First-principles data

[r²SCAN] La2MgSn [P4/mmm, #123]: ρ × λ (worst axis) = 30.7 ×10⁻¹⁶ Ω m²
[r²SCAN] CaRhGeSi2 [I4mm, #107]: ρ × λ (worst axis) = 17.0 ×10⁻¹⁶ Ω m²
[r²SCAN] PtAuZn2 [P4/mmm, #123]: ρ × λ (worst axis) = 11.7 ×10⁻¹⁶ Ω m²
[r²SCAN] Sc8RhIn3 [P63mc, #186]: ρ × λ (worst axis) = 162 ×10⁻¹⁶ Ω m²